Calculated properties

At the rev-vdW-DF2 level, the reaction Hf(MeCp)2(CH3)* → Hf(MeCp)(CH3)* + (MeCp)* on Hf/N-terminated HfN(100) (remark: DFT didn't follow the whole path) shows a Hf-C distance in the transition state (breaking bond) of 3.05 Å, a magnitude of the transition state's imaginary frequency (rigid slab) of 67 cm-1, a net Bader charge on the adsorbate in the transition state of -0.96 e and a zero-point correction to the forward barrier of -0.16 eV.